Calculated properties

1. O vacancy with two H inside, in amorphous InGaO (cation ratio In:Ga = 1:5): r2SCAN (remark: a learned potential made the glass; not checked against measurements; the RPA puts such levels lower in energy) standard deviation over sites of the transition level (+2/0) 0.23 eV, standard deviation over sites of the transition level (+2/0, after any downhill hop at each charge) 0.24 eV
2. O* + NH3* → OH* + NH2* on Si-terminated Mo5Si3(110): RPBE//rev-vdW-DF2 (remark: the barrier may be too low, as DFT didn't follow the whole path) activation barrier from the separately adsorbed reactants 0.91 eV
3. non-crystalline In-Ga oxide of metal composition In:Ga = 3:1, In atom (bonded to 6 O; 3.69 Å from the defect) at interstitial H (charge -1; as H on metal; nearest metals In at 1.8 Å, In at 1.9 Å, In at 2.9 Å, In at 3.2 Å and In at 3.3 Å): r2SCAN (remark: such values missed their lab check, which had only other elements; a learned potential made the glass; usually not the lowest form at this charge) quadrupole coupling C_Q of ¹¹⁵In -233 MHz, field-gradient asymmetry η 0.40
4. non-crystalline In-Ga oxide of metal composition In:Ga = 2:1, In atom (bonded to 5 O; 3.55 Å from the defect) at an O vacancy with one H 4.1 Å away (charge -1; as H on metal; the missing O was bonded to 1 In and 2 Ga; the metals nearest to the vacant site are In at 1.6 Å, In at 1.6 Å, In at 2.9 Å, In at 3.2 Å and Ga at 3.5 Å): HSE06 on r2SCAN geometries (remark: such values missed their lab check, which had only other elements; a learned potential made the glass; metals trap two of the electrons, and in HSE06 such forms are almost never as stable as charge +1) quadrupole coupling C_Q of ¹¹⁵In -231 MHz
5. reaction MoO2(acac)2(g) + 11/3 O3(g) → Mo(s) + 10 CO(g) + 7 H2O(g), acac: acetylacetonate: CCSD(T) with measured sublimation enthalpies reaction enthalpy at 298 K -22.46 eV
6. NbB2 (niobium diboride) (space group P6/mmm), molybdenum diffusion via vacancies, on the Nb sublattice, in a pair with one Nb vacancy: RPBE on r2SCAN geometries (remark: the same calculation in r2SCAN missed its lab check) activation energy of diffusion at a fixed vacancy concentration 5.39 eV
7. amorphous multicomponent oxide with In, Ga and Zn cations in a mole ratio of 2:3:1, O atom (bonded to 2 In and 1 Ga; 2.93 Å from the defect) at an O vacancy (charge +2; the missing O was bonded to 1 In and 2 Ga; nearest metals Ga at 1.9 Å, Ga at 2.3 Å, In at 2.5 Å, In at 3.0 Å and Ga at 3.2 Å): r2SCAN (remark: not checked against measurements; a learned potential made the glass; without the cell's charged background, about 0.2 eV higher per unit of positive charge; with the core hole its sign may differ) initial-state O 1s binding-energy shift (relative to its element's mean in the defect-free film) 0.05 eV, initial-state O 1s binding-energy shift (relative to the same atom without the defect) 0.18 eV
8. BCl3 on copper (100) covered by half a monolayer of Cl in fourfold hollow sites (c(2×2) overlayer), not dissociated, surface concentration 0.99E14 cm-2: r2SCAN+rVV10 (remark: not checked against measurements) adsorption energy (negative if bound) -0.33 eV
9. TiSi2O6 in the amorphous state, reaction Ti-O + NH3 → Ti-NH2 + H-O of one molecule with one Ti-O bond, for cleavage of one typical Ti–O bond of length 1.79 Å, Ti center bound to 4 O, departing O bound to 1 Si and 1 Ti, Ti–O–Si angle 129°: r2SCAN+rVV10 (remark: a learned potential made the glass; other bonds change too) zero-point correction to the energy of the molecule beside the bond before it reacts (relative to the free gas and the empty glass) 0.12 eV
10. bare Ru(0001) surface, band of the antisymmetric C-H stretch of CH2 bonded to C and three Ru (one mode per cell) at the reacting site after the step ZnEt2 → ZnEt* + Et*, 1.0 nm² per periodic cell: PBEsol (remark: the product may have lower forms) mean length of the stretching bonds 1.186 Å
11. parallel bilayer of CdCl2 on HfSe2 with its upper layer shifted 5/12 of the cell's long diagonal from AbC CaB stacking, commensurate cell strained to a common lattice, A/B/C lettering from the lowest plane up, upper case for anions, AbC AbC at a shift of 1/3: r2SCAN+rVV10 (remark: not checked against measurements) energy relative to AbC AbC stacking 8.61 meV per unit cell, interlayer spacing between the facing atomic planes 3.164 Å, electrostatic potential step (vacuum above minus below) 60.7 mV
12. interstitial O near the interface of amorphous HfO2 on amorphous In3GaZn2O8, 0.5 Å into the amorphous In3GaZn2O8 from interface 2, bonded to 1 Hf + 1 O + 2 Zn at charge 0, bonded to 2 Hf + 1 Zn at charge -2, Fermi level at the VBM of amorphous In3GaZn2O8, against O2 molecules: HISS (remark: one site in one model; not checked against measurements) formation energy (charge 0) 0.81 eV